Computed values

Task: estimate the r2SCAN on r2SCAN+rVV10 geometries result for a C atom (in C9H23HfN2O; bonded to 2 H, N and C; one of 2 alike) of the adsorbed product of the step O-Hf(NEtMe)3* + iPrOH → O-Hf(NEtMe)2(OiPr)* + HNEtMe (earlier: Hf(NEtMe)4 binds at O-H and loses NEtMe as HNEtMe) on α-cristobalite SiO₂(101) slab with single (Q3) silanols at a coverage of 4.9 nm⁻² (surface coverage 0.61 nm⁻²) (remark: the product may have lower forms).
Answer: Bader atomic charge q(C) in the electronic ground state 0.39 e, Q_Bader of C (final state, incl. core-hole charge) -0.72 e, number of electrons gained by the adsorbate on core-hole formation from Bader analysis, which overestimates the charge transfer 0.07 and initial-state ΔBE(C 1s) range across like atoms (max − min) 0.10 eV